{"compound": "Zn2Mg2Se3Te", "space_group": "R3m", "method": "GGA-PBEsol", "c13 [GPa]": 32.86, "c33 [GPa]": 88.34, "c44 [GPa]": 16.09, "Hill-averaged Poisson ratio": 0.332, "polycrystalline longitudinal sound velocity [km/s]": 4.193, "S-wave velocity of the polycrystalline material [km/s]": 2.102}
{"compound": "ZnIrSr", "space_group": "P-6m2", "method": "HSE06", "c13 [GPa]": 36.43, "c33 [GPa]": 77.16, "c44 [GPa]": 26.52, "Hill-averaged Poisson ratio": 0.321, "polycrystalline longitudinal sound velocity [km/s]": 3.574, "S-wave velocity of the polycrystalline material [km/s]": 1.836}
{"compound": "ZnNaKTe2", "space_group": "I-4m2", "method": "vdW-DF3-opt1", "c13 [GPa]": 11.59, "c33 [GPa]": 40.19, "c44 [GPa]": 3.87, "Hill-averaged Poisson ratio": 0.336, "polycrystalline longitudinal sound velocity [km/s]": 2.816, "S-wave velocity of the polycrystalline material [km/s]": 1.399}
{"compound": "HfZrC", "space_group": "P3m1", "method": "GAM", "c13 [GPa]": 58.64, "c33 [GPa]": 270.0, "c44 [GPa]": 30.02, "isotropically averaged Drude plasma energy [eV]": 3.568, "ħω_p,ab [eV]": 4.057, "free-carrier plasma energy in the c direction [eV]": 2.298}